cubic CuGa2O4 (Fd-3m) was studied in GGA-PBE (remark: not the ground state; doubtful), where its near-Fermi-level density of states (DOS, window half-width ≈ 0.4 eV) equals 0.480 states/eV per atom.

Within GGA-PBEsol, cubic Ni3MgO4 (Pm-3n) is found to have a near-Fermi-level density of states (DOS, window half-width ≈ 0.4 eV) of 0.347 states/eV per atom.

Within GGA-PBE, hexagonal TaZn2 (P6_3/mmc) (+1% (0001) biaxial strain) (remark: doubtful) is found to have a near-Fermi-level density of states (DOS, window half-width ≈ 0.4 eV) of 0.505 states/eV per atom.

Within GGA-PBEsol, monoclinic Li3Co2NiO6 (C2/m) (-0.8% (001) biaxial strain) (remark: doubtful) is found to have a near-Fermi-level density of states (DOS, window half-width ≈ 0.4 eV) of 0.429 states/eV per atom.

Within r2SCAN+SOC, trigonal Ta3Nb2VN6 (P3) (ε_biax = +2.4% in the (0001) plane, all other strains zero) is found to have a near-Fermi-level density of states (DOS, window half-width ≈ 0.4 eV) of 0.148 states/eV per atom.

Within WC, rhombohedral CsGa7 (R-3m) (+1% strain applied along the [0001] axis) is found to have a near-Fermi-level density of states (DOS, window half-width ≈ 0.4 eV) of 0.203 states/eV per atom.

WMoTe4 (P21/m) was studied in GGA-PBE, where its near-Fermi-level density of states (DOS, window half-width ≈ 0.4 eV) equals 0.326 states/eV per atom.

Within WC, tetragonal Zr2CN (P4/mmm) is found to have a near-Fermi-level density of states (DOS, window half-width ≈ 0.4 eV) of 0.253 states/eV per atom.

Within WC, trigonal KBa2Bi3O9 (P-3m1) (same cell size and shape as KBa2Nb3O9) is found to have a near-Fermi-level density of states (DOS, window half-width ≈ 0.4 eV) of 0.083 states/eV per atom.

Within GGA-PBEsol, hexagonal CoPt (P6_3/mmc) (ferromagnetically ordered) is found to have a near-Fermi-level density of states (DOS, window half-width ≈ 0.4 eV) of 1.068 states/eV per atom, a spin polarization around the Fermi energy of -64.42 % and a maximum local spin moment of 1.962 Bohr magnetons. Experimentally, CoPt (CuAuI type, P4/mmm) has an ordered moment of 1.6 μB (for Co, ordered).

Within GGA-PBE, cubic Pt2Hg2O7 (Fd-3m) (remark: doubtful) is found to have a near-Fermi-level density of states (DOS, window half-width ≈ 0.4 eV) of 0.501 states/eV per atom.

trigonal Sn4Ta4C5Ge3 (P3m1) was studied in optB88-vdW, where its near-Fermi-level density of states (DOS, window half-width ≈ 0.4 eV) equals 0.553 states/eV per atom.

trigonal ordered W0.5Mo0.5N (P3m1) (ordering with P3m1 symmetry, 6% of pairs unlike) was studied in rSCAN, where its near-Fermi-level density of states (DOS, window half-width ≈ 0.4 eV) equals 0.363 states/eV per atom.

Within GGA-PBE, rhombohedral Ti6NbN7 (R-3m) (-2.25% axial strain along [0001] at fixed cross-section) is found to have a near-Fermi-level density of states (DOS, window half-width ≈ 0.4 eV) of 0.418 states/eV per atom, a strain energy of 7.763 meV/atom and a tension-positive uniaxial stress of -11.32 GPa.

Within DFT-LDA, orthorhombic ordered NiSi0.25Ge0.75 (Pmn2_1) (+1.5% strain applied along the [001] axis) is found to have a near-Fermi-level density of states (DOS, window half-width ≈ 0.4 eV) of 0.306 states/eV per atom and a tension-positive uniaxial stress of 2.098 GPa.

Within GGA-PBEsol, hexagonal TaMn6Al3As3 (P-6m2) is found to have a near-Fermi-level density of states (DOS, window half-width ≈ 0.4 eV) of 0.677 states/eV per atom, a spin polarization around the Fermi energy of 6.53 % and a maximum local spin moment of 1.950 Bohr magnetons.

trigonal Al2B4N5P (P3m1) was studied in rev-vdW-DF2, where its near-Fermi-level density of states (DOS, window half-width ≈ 0.4 eV) equals 0.190 states/eV per atom.

Within GGA-PBEsol, RuCo2NiSi8 (R3m) (-2% uniaxial strain along [0001]) is found to have a near-Fermi-level density of states (DOS, window half-width ≈ 0.4 eV) of 0.333 states/eV per atom.

Within r²SCAN, rhombohedral In6O (R-3m) is found to have a near-Fermi-level density of states (DOS, window half-width ≈ 0.4 eV) of 0.296 states/eV per atom.

Si2CGe (Cm) was studied in GGA-PBE, where its near-Fermi-level density of states (DOS, window half-width ≈ 0.4 eV) equals 0.179 states/eV per atom.

MnFe2Ni9 (P-3m1) (-0.75% uniaxial strain along [1-100]) was studied in GGA-PBEsol, where its near-Fermi-level density of states (DOS, window half-width ≈ 0.4 eV) equals 0.843 states/eV per atom, its spin polarization around the Fermi energy equals -34.36 %, its maximum local spin moment equals 3.175 Bohr magnetons, its strain energy equals 0.562 meV/atom and its tension-positive uniaxial stress equals -2.257 GPa.

Within PBE+D3(BJ), W3TiS2Se6 (Pm) is found to have a near-Fermi-level density of states (DOS, window half-width ≈ 0.4 eV) of 0.328 states/eV per atom.

Within r²SCAN, filled skutterudite LaFe4Sb12 (remark: doubtful) is found to have a near-Fermi-level density of states (DOS, window half-width ≈ 0.4 eV) of 0.276 states/eV per atom and a spin polarization around the Fermi energy of -74.13 %.

monoclinic ordered NbAs0.25P0.75 (C2) was studied in GGA-PBE, where its near-Fermi-level density of states (DOS, window half-width ≈ 0.4 eV) equals 0.283 states/eV per atom.

Within GGA-PBE, trigonal TaNbC (P3m1) (ordering with P3m1 symmetry, 10% of pairs unlike) is found to have a near-Fermi-level density of states (DOS, window half-width ≈ 0.4 eV) of 0.388 states/eV per atom and an energy per atom referenced to the P3m1-ordered phase with 40% unlike pairs of 2.193 meV/atom.

Within SCAN, tetragonal Ti2CdPb (I4/mmm) is found to have a near-Fermi-level density of states (DOS, window half-width ≈ 0.4 eV) of 0.782 states/eV per atom.

orthorhombic TiVW2N2 (C222_1) was studied in GGA-PBE, where its near-Fermi-level density of states (DOS, window half-width ≈ 0.4 eV) equals 0.467 states/eV per atom.

Within GGA-PBEsol, rhombohedral Sb10Te3 (R-3m) (ε_biax = +3% in the (0001) plane, all other strains zero) is found to have a near-Fermi-level density of states (DOS, window half-width ≈ 0.4 eV) of 0.195 states/eV per atom, a strain energy of 18.89 meV/atom and an average in-plane stress (tensile positive) of 3.147 GPa.

orthorhombic MnFePt2 (Pmmm) was studied in GGA-PBE, where its near-Fermi-level density of states (DOS, window half-width ≈ 0.4 eV) equals 0.649 states/eV per atom and its maximum local spin moment equals 3.337 Bohr magnetons.

Within revPBE, Ba2LaTi3O9 (P-3m1) is found to have a near-Fermi-level density of states (DOS, window half-width ≈ 0.4 eV) of 0.198 states/eV per atom.

Ti4Mo4C5 (Cm) was studied in r²SCAN, where its near-Fermi-level density of states (DOS, window half-width ≈ 0.4 eV) equals 0.493 states/eV per atom.

tetragonal CuGe2Zn3O6 (P4mm) was studied in LDA+U (remark: doubtful), where its near-Fermi-level density of states (DOS, window half-width ≈ 0.4 eV) equals 0.158 states/eV per atom.